Simulation summary

| formula | symmetry | method | calculated lowest direct band-to-band transition energy minus band gap in DD-RSH-CAM [eV] |
|---|---|---|---|
| NaAlS2 | I-42d, no. 122 | DD-RSH-CAM | 0.00 |
| NaGeB3 | Pm | DD-RSH-CAM with spin-orbit coupling | 0.00 |
| LuAlO3 perovskite | - | DD-RSH-CAM with spin-orbit coupling | 0.00 |
| MgHgSiS4 | I-4 | DD-RSH-CAM with spin-orbit coupling | 0.44 |
| PbCdCl4 | I41/amd, no. 141 | DD-RSH-CAM with spin-orbit coupling | 0.59 |
| NaAgI2 | I41/amd, no. 141 | DD-RSH-CAM with spin-orbit coupling | 0.45 |
| CsI | Fm-3m, no. 225 | DD-RSH-CAM with spin-orbit coupling | 0.00 |
| Ra3As2S8 | C2/c, no. 15 | DD-RSH-CAM with spin-orbit coupling | 0.00 |
| LiAlH4 | P3121 | DD-RSH-CAM | 0.40 |
| SrAu2ThO4 | C2/m, no. 12 | DD-RSH-CAM with spin-orbit coupling | 0.13 |
| Cs2LiCoCl6 | P-3m1 | DD-RSH-CAM with spin-orbit coupling | 0.18 |
| Li2BeH4 | R-3, no. 148 | DD-RSH-CAM | 0.09 |
| orthorhombic Ca2Si | - | DD-RSH-CAM | 0.00 |
| wurtzite BeO | - | DD-RSH-CAM | 0.00 |
| BaSrPI | R-3m, no. 166 | DD-RSH-CAM with spin-orbit coupling | 0.02 |
| orthorhombic PbBr2 | - | DD-RSH-CAM with spin-orbit coupling | 0.09 |
| KSi | I-43m | DD-RSH-CAM | 0.00 |
| Ag4(AsO4)Cl | I-4, no. 82 | DD-RSH-CAM with spin-orbit coupling | 0.06 |
| Ag2AcBS4 | I-42m, no. 121 | DD-RSH-CAM with spin-orbit coupling | 0.00 |
| NaGaTe2 | I4/mcm, no. 140 | DD-RSH-CAM with spin-orbit coupling | 0.25 |
| Cs2ZnPb | Cmcm, no. 63 | DD-RSH-CAM with spin-orbit coupling | 0.13 |
| Li4Al3H12(BH4) | I-4 | DD-RSH-CAM | 0.46 |
| Pb2MgF6 | C2/c, no. 15 | DD-RSH-CAM with spin-orbit coupling | 0.22 |
| Rb2PoI6 | I4/m | DD-RSH-CAM with spin-orbit coupling | 0.19 |
| K3BP2 | P42/mnm | DD-RSH-CAM | 0.03 |
| Zn4N2ICl | Pmn21 | DD-RSH-CAM with spin-orbit coupling | 0.08 |
| PbBrCl | Pnma, no. 62 | DD-RSH-CAM with spin-orbit coupling | 0.23 |
| KCdAs | P63/mmc, no. 194 | DD-RSH-CAM with spin-orbit coupling | 0.00 |
| BaBeP2O7 | C2, no. 5 | DD-RSH-CAM with spin-orbit coupling | 0.26 |
| vacancy-ordered double perovskite Cs2SnBr6 | Fm-3m | DD-RSH-CAM with spin-orbit coupling | 0.00 |
| calomel (HgCl) | - | DD-RSH-CAM with spin-orbit coupling | 0.60 |
| In2Se2S | Cm | DD-RSH-CAM with spin-orbit coupling | 0.13 |